Calculated properties

| Formula | Space group | System | Functional | Result |
|---|---|---|---|---|
| body-centered cubic tantalum metal(110) slab | - | 18.8 Å film | PBE | average nearest-neighbour interatomic distance 2.833 Å; slab thickness between the outermost nuclei 16.24 Å; shortest interatomic distance 2.794 Å |
| NbWSe4 | Cm | 2D sheet, 1 layer | PBE+D3(BJ) | average nearest-neighbour interatomic distance 2.552 Å; thickness between the outermost atoms 3.438 Å; a 3.367 Å; b 5.826 Å |
| CoCuSi2(100) slab | Pmn21 | 12.0 Å film | PBE | average nearest-neighbour interatomic distance 2.274 Å; slab thickness between the outermost nuclei 10.22 Å; shortest interatomic distance 2.216 Å |
| δ-tungsten mononitride(11-20) slab | - | 4.3 Å film | LDA | average nearest-neighbour interatomic distance 2.072 Å; slab thickness between the outermost nuclei 2.644 Å; shortest interatomic distance 2.047 Å |
| GeIn2Te4 | R3m | 2D sheet, 2 layers | r2SCAN+rVV10 | average nearest-neighbour interatomic distance 2.890 Å; thickness between the outermost atoms 24.31 Å; mean interlayer distance 13.73 Å |
| ordered W0.5Mo0.5Si2(010) slab | Cmmm | 3.9 Å film | PBE | average nearest-neighbour interatomic distance 2.510 Å; slab thickness between the outermost nuclei 2.469 Å; shortest interatomic distance 2.469 Å |
| Ti2PBr(11-20) slab | P-6m2 | 5.1 Å film | PBE | average nearest-neighbour interatomic distance 2.467 Å; slab thickness between the outermost nuclei 6.303 Å; shortest interatomic distance 2.392 Å |
| PdNiGe2 | P21/m | (010) surface, 5.2 Å film | PBEsol | average nearest-neighbour interatomic distance 2.341 Å; slab thickness between the outermost nuclei 3.430 Å; shortest interatomic distance 2.279 Å |
| TiRe | Cmmm | (010) surface, 9.1 Å film | PBE | average nearest-neighbour interatomic distance 2.640 Å; slab thickness between the outermost nuclei 7.019 Å; shortest interatomic distance 2.615 Å |
| α-quartz germanium oxide(0001) slab | P3221 | 5.7 Å film | PBEsol | average nearest-neighbour interatomic distance 1.701 Å; slab thickness between the outermost nuclei 4.826 Å; shortest interatomic distance 1.632 Å |
| Zn2Ti3O8(0001) slab | R-3m | 4.7 Å film | PBEsol | average nearest-neighbour interatomic distance 1.907 Å; slab thickness between the outermost nuclei 2.817 Å; shortest interatomic distance 1.871 Å |
| anti-ThCr2Si2-type La2BiO2(100) slab | - | 8.2 Å film | PBE | average nearest-neighbour interatomic distance 2.481 Å; slab thickness between the outermost nuclei 6.140 Å; shortest interatomic distance 2.251 Å |